Simulation summary

Q: What does SevenNet-l3i5 (machine-learned potential) give for monoclinic Cu₃LaAl₂O₆ (C2/m, no. 12) (remark: doubtful: the cell and its end members may not have kept one structure)?
A: The mixing energy relative to CuAlO₂ and CuLaO₂ in the R3̄m structure is 133.0 meV per atom.

Q: What does r²SCAN give for monoclinic Cu₃La₂AlO₆ (C2/m, no. 12) (remark: doubtful: the cell and its end members may not have kept one structure)?
A: The mixing energy relative to CuAlO₂ and CuLaO₂ in the R3̄m structure is 116.7 meV per atom.